First-principles data

crystal & system & theory & remark & result \\
\hline
one In adatom on free-standing graphene with an isolated C vacancy at a biaxial tensile strain of 6% & - & r²SCAN+rVV10 & this method missed its lab check & energy relative to an adatom on the pristine sheet (at its deepest site) -2.26 eV; energy relative to an adatom on the pristine sheet (at the transition state for passing through) -1.88 eV \\
O-site Cl in amorphous In-Ga mixed oxide ([In]:[Ga] = 1:5) & at an O site originally bonded to Ga at 1.87 Å, Ga at 1.91 Å, Ga at 1.92 Å & DD-PBE0 & a learned potential made the glass; not checked against measurements; one site in one model; includes a lasting rearrangement of the glass & Fermi level, counted upwards from the conduction band minimum, at which the ion takes two electrons and parts into a neutral O vacancy and a distant ion (charge +1) -0.21 eV \\
the aqueous cleavage of the Si-O bond of SiF-O at a corner of the cage Si4O6, whose other corners bear H (a cluster model of SiO2) by F⁻ & 3 further explicit waters, etchant at 1 mol/L, associative path & ωB97M-V/SMD//B3LYP-D4 & this method missed its lab check & Gibbs energy barrier at 25 °C (largest rise from the reactants or any minimum reached first) 36.1 kJ/mol; log10 of the Eyring rate per bond in s⁻¹ (25 °C, 1 mol/L of etchant) 6.5; log10 of the second-order Eyring rate constant per bond in L mol⁻¹ s⁻¹ (25 °C, dilute limit) 6.5 \\
diffusion of oxygen along the Σ3 (111)[1-10] symmetrical tilt grain boundary in body-centered cubic molybdenum & - & DFT-PBEsol & the same calculation in r2SCAN missed its lab check; the path in the bulk is nearly flat, and its top is unsure & activation energy in the easiest direction minus the bulk's 1.57 eV; activation energy in the easiest direction minus the bulk's, plus the segregation energy -1.00 eV \\
bare (111)-oriented platinum surface & surface Pt atom (bonded to 9 Pt, and to Cl of the adsorbate; level with the adsorbate-free surface's top heavy atom; one of 3 alike) beside reacted Si2Cl6 (split into Cl3Si (on Pt), Cl2Si (on Pt) and Cl (on Pt)), coverage 0.94 per nm² & r²SCAN on r²SCAN+rVV10 geometries & other products may be lower & Bader charge of Pt (ground state) 0.06 e; Bader charge of Pt (with the core hole, counting its charge) 0.10 e; range of the initial-state Pt 4f7/2 shifts over the like atoms (highest less lowest) 0.11 eV \\
O_i in a-InGaZnO4 (quench rate 3 K/ps) & at a site where it rests at charge 0 as a peroxide ion, with O bonded to Ga at 2.01 Å, In at 2.19 Å, In at 2.30 Å, and O bonded to Zn at 1.96 Å, In at 2.42 Å & DFT-r2SCAN & a learned potential made the glass; not checked against measurements, and a related check on crystals missed; a single hole may be bound too weakly; one site in one model & effective correlation energy U -0.04 eV \\
adsorbed H2 on CoSi(100) (mixed Co/Si termination, 13.7 Si/nm² preadsorbed) & 1.17 nm² cell & rev-vdW-DF2 & this method missed its lab check on clean surfaces; it binds differently on the clean surface & change in adsorption energy from the clean surface (positive if weaker) 0.59 eV \\
amorphous InGaZnO_x (In/Ga/Zn molar ratio 3/1/2) & Zn atom (bonded to 3 O; to 4 O without the defect; 1.80 Å from the defect) at an O vacancy (charge 0; the missing O was bonded to 1 In and 2 Zn; nearest metals Zn at 1.7 Å, Zn at 1.8 Å, In at 1.8 Å, In at 3.2 Å and Ga at 3.5 Å) & LAK on r²SCAN geometries & such values missed their lab check; a learned potential made the glass & quadrupole coupling C_Q of ⁶⁷Zn -10.3 MHz \\